DFT results

| Compound | Symmetry | System | Functional | Result |
|---|---|---|---|---|
| ferroelectric LiNbO3 | R3c, No. 161 | under biaxial strain of -1.5% in the (0001) plane | SCAN | hole mass (harmonic mean over directions) 1.780 m_e |
| AlO6Sr2V | P4/mmm, No. 123 | - | GGA-PBEsol | calculated band gap 0.00 eV |